First-principles data

## C₁₂H₁₇NO₅S (space group P-1)
r²SCAN+rVV10 results
mean atomic volume: 8.7 A^3/atom

## HfTiMoCo (space group P4mm)
r2SCAN results
mean atomic volume: 15.8 A^3/atom